Computed values

C$_{24}$H$_{20}$I$_8$N$_2$ (space group P$\bar{1}$, No. 2) was studied in r²SCAN+rVV10, where its nearest neighbours (C–H) equals 1.08 Å, its nearest neighbours (C–N) equals 1.35 Å, its nearest neighbours (C–C) equals 1.37 Å, its nearest neighbours (C–I) equals 2.11 Å and its nearest neighbours (I–I) equals 2.91 Å.

Within r²SCAN, Eu3Co2H12 (space group P-3m1) is found to have a nearest neighbours (Co–H) of 1.54 Å and a nearest neighbours (Eu–H) of 2.43 Å.

BaAu3Ga4 (space group P4/mmm) was studied in r²SCAN, where its nearest neighbours (Au–Ga) equals 2.64 Å and its nearest neighbours (Ba–Au) equals 3.51 Å.

Within r²SCAN+rVV10, barium lanthanum gold sulfide (BaLaAuS$_3$) (space group Cmcm, No. 63) is found to have a nearest neighbours (Au–S) of 2.49 Å, a nearest neighbours (La–S) of 2.88 Å and a nearest neighbours (Ba–S) of 3.12 Å.

lanthanum rhodium bismuth antimonide (La$_3$Rh$_4$Bi$_2$Sb$_2$) (space group P$\bar{3}$m1, No. 164) was studied in r²SCAN, where its nearest neighbours (Rh–Sb) equals 2.71 Å, its nearest neighbours (Rh–Bi) equals 2.76 Å and its nearest neighbours (La–Rh) equals 3.02 Å.

cesium silver chromium chloride (Cs$_2$AgCrCl$_6$) (space group P$\bar{3}$m1, No. 164) was studied in r²SCAN+U+rVV10, where its nearest neighbours (Cr–Cl) equals 2.38 Å, its nearest neighbours (Ag–Cl) equals 2.69 Å and its nearest neighbours (Cs–Cl) equals 3.56 Å.

Within r²SCAN+U, magnesium cadmium neptunium oxide (MgCd$_2$NpO$_6$) (space group P2$_1$/c, No. 14) is found to have a nearest neighbours (Np–O) of 2.05 Å, a nearest neighbours (Mg–O) of 2.08 Å and a nearest neighbours (Cd–O) of 2.25 Å.

intermetallic Ba$_2$Zn$_3$ (space group R$\bar{3}$m, No. 166) was studied in r²SCAN, where its nearest neighbours (Zn–Zn) equals 2.70 Å and its nearest neighbours (Ba–Zn) equals 3.46 Å.

Within r²SCAN, yttrium scandium gallium carbide (Y$_2$Sc$_4$Ga$_3$C$_3$) (space group C2/c, No. 15) is found to have a nearest neighbours (Sc–C) of 2.25 Å, a nearest neighbours (Y–C) of 2.49 Å and a nearest neighbours (Ga–Ga) of 2.90 Å.

copper indium aluminum sulfide (CuInAl$_4$S$_8$) (space group R3m, No. 160) was studied in r²SCAN, where its nearest neighbours (Cu–S) equals 2.28 Å, its nearest neighbours (Al–S) equals 2.30 Å and its nearest neighbours (In–S) equals 2.53 Å.

Rb$_2$UGeTe$_4$ (space group P2/m, No. 10) was studied in r²SCAN+rVV10, where its nearest neighbours (U–Te) equals 3.03 Å, its nearest neighbours (Ge–Te) equals 3.04 Å and its nearest neighbours (Rb–Te) equals 3.61 Å.

Within r²SCAN, barium calcium germanide (BaCa$_4$Ge$_3$) (space group P4/mmm, No. 123) is found to have a nearest neighbours (Ge–Ge) of 2.57 Å, a nearest neighbours (Ca–Ge) of 3.08 Å and a nearest neighbours (Ba–Ge) of 3.79 Å.